Formula	Symmetry	System	Functional	Remark	Result
V$_{3}$GeC	Cmcm	relaxed using the r2SCAN functional, a the shortest axis and b the longest	GGA-PBEsol	-	mean Fermi velocity v$_{F}$ 2.80 ×10⁵ m/s
aqueous ligand substitution [Zr(OH)$_{4}$(H$_{2}$O)$_{2}$] + HNO$_{2}$ → [Zr(NO$_{2}$)(OH)$_{3}$(H$_{2}$O)$_{2}$] + H$_{2}$O	-	ligand, in any protonation state: nitrite	PBE0-D3(BJ)/SMD//B3LYP-D4 with 12 explicit outer waters	not checked against measurements, and ωB97M-V/SMD's mean absolute error on binding constants is 1.8 log units	log_10 K (25 °C) 3.8
wurtzite AlN with Ca on 16.7% of the cation sites and Si on 16.7% of the cation sites	-	stress-free, one quasi-random Al32Ca8Si8N48 cell, single domain	r2SCAN+rVV10	not checked against measurements	C$_{11}$ 314 GPa; C$_{12}$ 130 GPa; C$_{13}$ 101 GPa; C$_{33}$ 297 GPa; C$_{44}$ 93 GPa
amorphous InGaZnO4 (cooled at 270 K/ps)	-	O atom (neighbours Zn at 1.98 Å (which has 4 O), Zn at 1.98 Å (5 O), In at 2.08 Å (4 O), Zn at 2.19 Å (4 O); 3.14 Å from the defect) at an O vacancy holding one H (charge -1; as H on metal; the missing O was bonded to 2 In and 1 Ga; nearest metals Ga at 1.6 Å, In at 2.1 Å, In at 2.7 Å, Ga at 3.5 Å and Ga at 3.6 Å)	LAK ΔSCF on r2SCAN geometries	not checked against measurements; a learned potential made the glass; it may ionize in a larger cell; metals trap two of the electrons, and in HSE06 such forms are almost never as stable as charge +1; without the cell's charged background, about 0.2 eV higher per unit of positive charge	oxygen 1s core-level binding energy minus its mean value in the film without defects -0.40 eV